{"compound": "Zn-Ti co-doped wurtzite AlN with 25% Zn and 25% Ti on the cation sites", "system": "stress-free, one quasi-random Al24Zn12Ti12N48 cell", "method": "DFT-r2SCAN", "static dielectric constant perpendicular to c at fixed strain": 10.92, "ε∥(0) for E ∥ c at fixed strain": 13.25}